First-principles data

compound & symmetry & case & theory & remark & transverse orbital magnetoresistance Δρ/ρ (averaged over three axes, with field times mean free path at 100 T nm) [%] & transverse orbital magnetoresistance Δρ/ρ (averaged over three axes, with field times mean free path at 1000 T nm) [%] & longitudinal orbital magnetoresistance Δρ/ρ (averaged over three axes, with field times mean free path at 100 T nm) [%] & longitudinal orbital magnetoresistance Δρ/ρ (averaged over three axes, with field times mean free path at 1000 T nm) [%] \\
\hline
Mg4Rh7P6 & Im-3m & r2SCAN structure & r²SCAN + Boltzmann transport with a constant mean free path & not checked against measurements & 1.2 & 25 & 0.54 & 11 \\
rhombohedral ScHCl & R$\bar{3}$m & geometry optimized at the r²SCAN level & PBEsol + Boltzmann transport with a constant mean free path & not checked against measurements; without dispersion, so weakly bound layers or chains may lie too far apart & 0.83 & 52 & 0.20 & 1.8 \\
tetragonal intermetallic Y$_2$CoGa$_8$ & P4/mmm & geometry optimized at the r²SCAN level & r²SCAN with spin–orbit coupling + Boltzmann transport with a constant mean free path & not checked against measurements & 2.6 & 58 & 1.2 & 17 \\
rhombohedral intermetallic SrCu$_2$Ga & R$\bar{3}$m & geometry optimized at the r²SCAN level & PBEsol + Boltzmann transport with a constant mean free path & not checked against measurements & 1.4 & 30 & 0.79 & 13 \\
orthorhombic ZrPtGe (zirconium platinum germanide) & Pnma & DFT-r2SCAN optimised structure, b$_0$ < a$_0$ < c$_0$ & LAK + Boltzmann transport with a constant mean free path & not checked against measurements; its Fermi surface is small, so slight doping could change this greatly & 5.1 & 180 & 0.97 & 15 \\
D88 Ti$_5$Si$_3$ & - & geometry optimized at the r²SCAN level & HSE06 + Boltzmann transport with a constant mean free path & not checked against measurements & 1.1 & 28 & 0.28 & 7.6 \\
antiperovskite Sc3InN & Pm-3m & r2SCAN structure & r²SCAN + Boltzmann transport with a constant mean free path & not checked against measurements & 0.19 & 9.5 & 0.026 & 0.82 \\
LaIr3B2 & P6/mmm & r2SCAN structure & HSE06 + Boltzmann transport with a constant mean free path & not checked against measurements & 1.4 & 56 & 0.38 & 6.9 \\
orthorhombic ScAlGe (scandium aluminum germanide) & Cmcm & relaxed using the r2SCAN functional, a the shortest axis and b the longest & r²SCAN + Boltzmann transport with a constant mean free path & not checked against measurements & 1.3 & 36 & 0.51 & 15 \\
La3PbC & Pm-3m & r2SCAN structure & PBEsol + Boltzmann transport with a constant mean free path & not checked against measurements & 0.92 & 18 & 0.19 & 2.3 \\
orthorhombic intermetallic La$_5$Ni$_2$Al$_3$ & Cmcm & r²SCAN geometry, b < c < a setting & r²SCAN with spin–orbit coupling + Boltzmann transport with a constant mean free path & not checked against measurements & 4.1 & 81 & 1.8 & 31 \\
rhombohedral NaCu$_4$Sb$_2$ (sodium copper antimonide) & R$\bar{3}$m & geometry optimized at the r²SCAN level & r²SCAN + Boltzmann transport with a constant mean free path & not checked against measurements & 1.7 & 52 & 1.3 & 22 \\
orthorhombic Y$_3$Pd$_2$Si$_3$ (yttrium palladium silicide) & Cmcm & r2SCAN-optimized geometry with lattice parameters a < b < c & PBEsol + Boltzmann transport with a constant mean free path & not checked against measurements & 1.6 & 37 & 0.60 & 12 \\
hexagonal intermetallic ScAgSn & P$\bar{6}$2m & geometry optimized at the r²SCAN level & PBEsol + Boltzmann transport with a constant mean free path & not checked against measurements & 1.5 & 56 & 0.53 & 12 \\
orthorhombic YRhSi (yttrium rhodium silicide) & Pnma & DFT-r2SCAN optimised structure, b$_0$ < a$_0$ < c$_0$ & LAK + Boltzmann transport with a constant mean free path & not checked against measurements & 0.49 & 20 & 0.23 & 9.2 \\
LaI2 & I4/mmm & r2SCAN structure & r²SCAN + Boltzmann transport with a constant mean free path & not checked against measurements; without dispersion, so weakly bound layers or chains may lie too far apart & 0.27 & 17 & 0.29 & 17 \\
rhombohedral intermetallic RbGa$_7$ & R$\bar{3}$m & geometry optimized at the r²SCAN level & PBEsol + Boltzmann transport with a constant mean free path & not checked against measurements & 3.0 & 76 & 1.4 & 27 \\
pyrite-type PtBi2 & Pa-3 & r2SCAN structure & LAK + Boltzmann transport with a constant mean free path & not checked against measurements; without dispersion, so weakly bound layers or chains may lie too far apart & 4.4 & 140 & 1.7 & 29 \\
LuIrGe & Pnma & r2SCAN structure, axes b < a < c & r²SCAN + Boltzmann transport with a constant mean free path & not checked against measurements & 0.80 & 30 & 0.45 & 12 \\
hexagonal Y$_3$NiAl$_3$Ge$_2$ (yttrium nickel aluminum germanide) & P$\bar{6}$2m & geometry optimized at the r²SCAN level & PBEsol + Boltzmann transport with a constant mean free path & not checked against measurements & 2.2 & 51 & 1.0 & 15 \\
antiperovskite TlY$_3$C & Pm$\bar{3}$m & geometry optimized at the r²SCAN level & r²SCAN with spin–orbit coupling + Boltzmann transport with a constant mean free path & not checked against measurements; its Fermi surface is small, so slight doping could change this greatly & 7.9 & 250 & 2.8 & 17 \\
Cr3Si-type PtNb$_3$ & - & geometry optimized at the r²SCAN level & LAK + Boltzmann transport with a constant mean free path & not checked against measurements; the lattice has imaginary phonons at 295 K in one or more functionals & 3.4 & 88 & 1.4 & 23 \\
tetragonal Pd$_5$GaAs (palladium gallium arsenide) & P4/mmm & geometry optimized at the r²SCAN level & LAK + Boltzmann transport with a constant mean free path & not checked against measurements & 1.8 & 48 & 0.45 & 9.3 \\
YCuIn & P-62m & r2SCAN structure & r²SCAN with spin–orbit coupling + Boltzmann transport with a constant mean free path & not checked against measurements & 1.0 & 32 & 0.49 & 13 \\